formula, space group, functional, remark, mixing energy relative to YInSc2Te2 and LaInSc2Te2 in the P4mm structure [meV atom⁻¹]
LaYIn2Sc4Te4, I4mm, vdW-DF2, doubtful: the cell and its end members may not have kept one structure, 1.429